Computed values

With harmonic transition-state theory on RPBE//rev-vdW-DF2, we obtain for the reaction C2* → 2 C* on Al/Cu-terminated η2-CuAl(001) (axes b < c < a) (remark: the surface itself rearranges) a decadic logarithm of the forward rate coefficient in s⁻¹ at 200 °C of -14.5, a decadic logarithm of the forward rate coefficient in s⁻¹ at 300 °C of -9.8, a decadic logarithm of the forward rate coefficient in s⁻¹ at 400 °C of -6.4 and a log10 of the reverse rate constant in s⁻¹ at 300 °C, per site at unit coverages of -3.5.